First-principles data

We ran r²SCAN on r²SCAN+rVV10 geometries on a surface Co atom (bonded to H and 7 Si; 0.6 Å below the adsorbate-free surface's top heavy atom) beside reacted H2S (split into SH (on Co and Si) and H (on Co)) on Si-terminated bare CoSi2(111) surface (outermost trilayer Si-Co-Si) (areal coverage of 0.91 per square nanometer) (remark: other products may be lower) and found that its Bader charge of Co (ground state) is -0.96 e and its Bader charge of Co (with the core hole, counting its charge) is -0.71 e.
We ran r²SCAN on r²SCAN+rVV10 geometries on a surface Co atom (bonded to 9 Co, and to 2 F of the adsorbate; 0.2 Å above the adsorbate-free surface's top heavy atom) beside reacted NF3 (split into N (on Co) and 3 × F (on Co)) on bare Co(0001) (coverage 1.19 per nm²) (remark: other products may be lower) and found that its Bader charge of Co (ground state) is 0.50 e, its Bader charge of Co (with the core hole, counting its charge) is 0.30 e, its local spin moment of Co (ground state) is 2.12 μB and its local spin moment of Co (with the core hole) is 0.68 μB.
We ran r²SCAN+rVV10 on an Co atom adsorbed on free-standing graphene containing a divacancy with 4 N-for-C substitutions around its edge (at the site where it adsorbs) and found that its Bader charge of Co is 1.10 e, its Hirshfeld moment of Co is 1.01 μB, its net spin moment is 1 μB and its shortest Co-N distance is 1.88 Å.
We ran r2SCAN on cobalt diffusion via vacancies in MoN (molybdenum mononitride) [Pnma, #62] (Mo-site substitution plus Mo vacancy, b < c < a cell convention) and found that its Bader charge of Co (in the lowest state) is 0.99 e, its magnetic moment of Co (in the lowest state) is 2.07 μB, its relaxation volume (in the lowest state) is -6.8 Å³, its shortest Co-N distance (in the lowest state) is 2.13 Å and its shortest Co-Mo distance (in the lowest state) is 2.67 Å.
When an additional Co atom in carbon-doped oxide (SiCOH) with one methyl per Si atom (charge +2 e, most stable site in each amorphous cell, cell-averaged) is calculated with r2SCAN (remark: the glass is a bond-switching model), the Bader charge of Co is 1.41 e and the net spin moment is 3 μB.
We ran r²SCAN on r²SCAN+rVV10 geometries on a Co atom (bonded to 3 C and N, and to Si and Ni of the surface) of intact adsorbed Co(CO)3(NO) on clean (010) face of orthorhombic NiSi (Pnma, shortest axis b) (areal coverage of 0.89 per square nanometer) (remark: the thin slab distorts; the surface is metastable, as it has a lower form; partly dissociated, with a bond stretched by over 18%; a bond of the surface opens) and found that its Bader charge of Co (ground state) is 0.52 e, its Bader charge of Co (with the core hole, counting its charge) is 0.37 e and its adsorbate's gain of Bader electrons with the core hole (which overstates the charge transfer) is 0.94.
We ran r2SCAN on cobalt diffusion via vacancies in Rh (rhodium) [Fm-3m, #225] (on the Rh sublattice, in a pair with one Rh vacancy) and found that its Bader charge of Co (at the transition state) is 0.45 e, its magnetic moment of Co (at the transition state) is 2.14 μB, its relaxation volume (at the transition state) is -4.2 Å³ and its shortest Co-Rh distance (at the transition state) is 2.36 Å.